First-principles data

Compound  Case  Theory  Remark  Result
bare (111)-oriented copper surface  ordered monolayer of the carboxylic acid C7H5F9O2 (R-COOH → RCOO* + ½ H2, R = 1H,1H,2H,2H-perfluorohexyl), surface density 3.04 molecules per nm², 1 in each cell  optB88-vdW on rev-vdW-DF2 geometries  this kind of calculation missed its lab check; such changes were mostly too negative; noisy by about 0.05 eV  work-function modification Δϕ due to the coating 0.09 eV
4H-SiC(0001), with one OH on each top Si atom  ordered monolayer of the silanetriol C12H28O3Si (O-H* + R-Si(OH)3 → O-Si(OH)2R* + H2O, R = dodecyl), surface density 3.49 molecules per nm², 2 in each cell  BEEF-vdW on rev-vdW-DF2 geometries  this kind of calculation missed its lab check; on the hexagonally stacked one of this polytype's two terraces; such changes were mostly too negative; the silanes aren't cross-linked  ΔΦ (vacuum level shift, no band bending) 0.98 eV
bare Ag(111)  ordered monolayer of the thiol C6H5F9S (R-SH → RS* + ½ H2, R = 1H,1H,2H,2H-perfluorohexyl), 2.78 molecules per nm², 1 per cell  optB88-vdW on rev-vdW-DF2 geometries  this kind of calculation missed its lab check; without the metal adatoms that real thiolates bind; such changes were mostly too negative; noisy by about 0.05 eV  work-function modification Δϕ due to the coating 0.37 eV
bare (0001)-oriented cobalt surface  ordered monolayer of the phosphonic acid C4H11O3P (R-PO(OH)2 → RPO3H* + ½ H2, R = butyl), surface density 3.17 molecules per nm², 1 in each cell  r2SCAN+rVV10 on rev-vdW-DF2 geometries  this kind of calculation missed its lab check; such changes were mostly too negative  work-function modification Δϕ due to the coating -2.00 eV
bare (001) surface of the monoclinic polymorph of HfO2  ordered monolayer of the phosphonic acid C2H7O3P (R-PO(OH)2 → RPO3H* + H*, R = ethyl, H* on a surface anion), surface density 3.79 molecules per nm², 1 in each cell  r2SCAN+rVV10 on rev-vdW-DF2 geometries  this kind of calculation missed its lab check; such changes were mostly too negative  ΔΦ (vacuum level shift, no band bending) -1.64 eV
bare (110)-oriented tungsten surface  ordered monolayer of the phosphonic acid C12H24F3O3P (R-PO(OH)2 → RPO3H* + ½ H2, R = 12,12,12-trifluorododecyl), surface density 4.72 molecules per nm², 1 in each cell  rev-vdW-DF2  this kind of calculation missed its lab check; such changes were mostly too negative  work-function modification Δϕ due to the coating -1.66 eV
bare Mo(110)  ordered monolayer of the carboxylic acid C5H10O2 (R-COOH → RCOO* + ½ H2, R = butyl), 4.09 molecules per nm², 2 per cell  optB88-vdW on rev-vdW-DF2 geometries  this kind of calculation missed its lab check; such changes were mostly too negative; noisy by about 0.05 eV; a carboxylate has bent over, and binds through its carbon too  work-function modification Δϕ due to the coating -0.74 eV
clean Cu2O(111) surface  ordered monolayer of the carboxylic acid C12H24O3 (R-COOH → RCOO* + H*, R = 11-hydroxyundecyl, H* on a surface anion), surface density 3.23 molecules per nm², 1 in each cell  optB88-vdW on rev-vdW-DF2 geometries  this kind of calculation missed its lab check; such changes were mostly too negative; a non-stoichiometric surface may be more stable; protons moved, so the layer isn't quite the equation's product; includes a rearrangement of the surface  ΔΦ (vacuum level shift, no band bending) -1.13 eV
clean GaN(10-10) surface  ordered monolayer of the thiol C8H18S (R-SH → RS* + H*, R = octyl, H* on a surface anion), surface density 4.06 molecules per nm², 2 in each cell  BEEF-vdW on rev-vdW-DF2 geometries  this kind of calculation missed its lab check; such changes were mostly too negative  ΔΦ (vacuum level shift, no band bending) -0.75 eV
adsorbate-free α-Al2O3(0001)  ordered monolayer of the alcohol C8H18O (R-OH → RO* + H*, R = octyl, H* on a surface anion), surface density 2.56 molecules per nm², 1 in each cell  r2SCAN+rVV10 on rev-vdW-DF2 geometries  this kind of calculation missed its lab check; such changes were mostly too negative  ΔΦ (vacuum level shift, no band bending) 1.14 eV
low-cristobalite SiO2(101) with single (non-geminal) silanols at an areal density of 4.9 nm⁻²  ordered monolayer of the aminosilane C15H36N2Si (O-H* + R-SiMe2(NMe2) → O-SiMe2R* + HNMe2, R = 11-aminoundecyl), surface density 2.45 molecules per nm², 2 in each cell  rev-vdW-DF2  this kind of calculation missed its lab check; such changes were mostly too negative  ΔΦ (vacuum level shift, no band bending) -1.52 eV
clean TiN(100) surface  ordered monolayer of the thiol C8H18S (R-SH → RS* + ½ H2, R = octyl), surface density 3.74 molecules per nm², 1 in each cell  BEEF-vdW on rev-vdW-DF2 geometries  this kind of calculation missed its lab check; such changes were mostly too negative  work-function modification Δϕ due to the coating 1.47 eV
bare (001) surface of the monoclinic polymorph of WO3  ordered monolayer of the amine C12H27N (R-NH2 → RNH2*, R = dodecyl), surface density 3.69 molecules per nm², 2 in each cell  r2SCAN+rVV10 on rev-vdW-DF2 geometries  this kind of calculation missed its lab check; such changes were mostly too negative  ΔΦ (vacuum level shift, no band bending) -1.99 eV
bare (-111) surface of the monoclinic polymorph of ZrO2  ordered monolayer of the carboxylic acid C13H26O2 (R-COOH → RCOO* + H*, R = dodecyl, H* on a surface anion), surface density 4.51 molecules per nm², 2 in each cell  r2SCAN+rVV10 on rev-vdW-DF2 geometries  this kind of calculation missed its lab check; such changes were mostly too negative  ΔΦ (vacuum level shift, no band bending) -1.28 eV
bare rutile SnO2(110)  ordered monolayer of the thiol C4H10S (R-SH → RS* + H*, R = butyl, H* on a surface anion), surface density 3.11 molecules per nm², 2 in each cell  rev-vdW-DF2  this kind of calculation missed its lab check; sensitive to the slab's thickness; such changes were mostly too negative  ΔΦ (vacuum level shift, no band bending) -1.37 eV
clean anatase TiO2(101) surface  ordered monolayer of the thiol C4H10S (R-SH → RS* + H*, R = butyl, H* on a surface anion), surface density 5.17 molecules per nm², 2 in each cell  BEEF-vdW on rev-vdW-DF2 geometries  this kind of calculation missed its lab check; such changes were mostly too negative; protons moved, so the layer isn't quite the equation's product  ΔΦ (vacuum level shift, no band bending) -1.33 eV
bare (111)-oriented nickel surface  ordered monolayer of the thiol C4H10S (R-SH → RS* + ½ H2, R = butyl), surface density 5.5 molecules per nm², 2 in each cell  r2SCAN+rVV10 on rev-vdW-DF2 geometries  this kind of calculation missed its lab check; such changes were mostly too negative  work-function modification Δϕ due to the coating -1.62 eV
bare Au(111)  ordered monolayer of the thiol C12H10S (R-SH → RS* + ½ H2, R = biphenyl-4-yl), 3.92 molecules per nm², 2 per cell  r2SCAN+rVV10 on rev-vdW-DF2 geometries  this kind of calculation missed its lab check; without the metal adatoms that real thiolates bind; such changes were mostly too negative; without the herringbone reconstruction  work-function modification Δϕ due to the coating -1.28 eV
bare wurtzite ZnO(10-10)  ordered monolayer of the thiol C10H5F17S (R-SH → RS* + H*, R = 1H,1H,2H,2H-perfluorodecyl, H* on a surface anion), surface density 1.99 molecules per nm², 1 in each cell  optB88-vdW on rev-vdW-DF2 geometries  this kind of calculation missed its lab check; such changes were mostly too negative  ΔΦ (vacuum level shift, no band bending) -0.33 eV
bare (111)-oriented platinum surface  ordered monolayer of the thiol C12H10S (R-SH → RS* + ½ H2, R = biphenyl-4-yl), surface density 4.28 molecules per nm², 2 in each cell  rev-vdW-DF2  this kind of calculation missed its lab check; such changes were mostly too negative  work-function modification Δϕ due to the coating -2.28 eV
bare (0001)-oriented ruthenium surface  ordered monolayer of the alkyne C6H10 (R-C≡CH → RCC* + ½ H2, R = butyl), surface density 4.54 molecules per nm², 2 in each cell  r2SCAN+rVV10 on rev-vdW-DF2 geometries  this kind of calculation missed its lab check; such changes were mostly too negative  work-function modification Δϕ due to the coating -1.40 eV
β-Si3N4(0001) (6.0 OH/nm², 6.0 NH/nm²)  ordered monolayer of the aminosilane C15H35NSi (O-H* + R-SiMe2(NMe2) → O-SiMe2R* + HNMe2, R = undecyl), surface density 2 molecules per nm², 1 in each cell  rev-vdW-DF2  this kind of calculation missed its lab check; such changes were mostly too negative  ΔΦ (vacuum level shift, no band bending) -1.02 eV